Simulation summary

At the GGA-PBEsol level, a (11-20)-oriented surface of GdZnSi in P-6m2 (10.2 Å film) shows a density of states within about 0.2 eV of the Fermi level of 0.700 states/eV per atom, a spin polarisation near the Fermi level of -14.06 % and a largest spin moment on one atom of 6.849 μB.